DFT results

Task: estimate the RPBE//r2SCAN+rVV10 result for the etch step *RuCl + *Cl → RuCl2(g) (the Ru is an adatom, and takes Cl from the terrace) on Ru(0001) whose terrace holds 1.0 Cl atoms per nm² (1.01 nm² cell) (remark: not checked against measurements).
Answer: reaction energy (to the adsorbed products, before desorption) 0.35 eV

Q: What does optB88-vdW//rev-vdW-DF2 give for the surface reaction BHF2_ads → BF2_ads + H_ads on single-crystal Mo(111) (remark: not checked against measurements)?
A: The reaction energy (each species adsorbed separately) is -0.06 eV.